First-principles data

BeP2S6 [Fdd2] by TASK => theoretical E_g^dir − E_g (TASK) 0.02 eV
SnCa2S4 [Cmmm] by TASK => theoretical E_g^dir − E_g (TASK) 0.02 eV
Sn4Tl2K3 [Immm] by TASK => theoretical E_g^dir − E_g (TASK) 0.00 eV
Ti2LiS3Cl3 [P-31m] by TASK => theoretical E_g^dir − E_g (TASK) 0.16 eV
Sr5Ba3Si16 [Pm] by TASK => theoretical E_g^dir − E_g (TASK) 0.16 eV
vanadium oxyphosphate (VPO5) [C2/c] by TASK => theoretical E_g^dir − E_g (TASK) 0.00 eV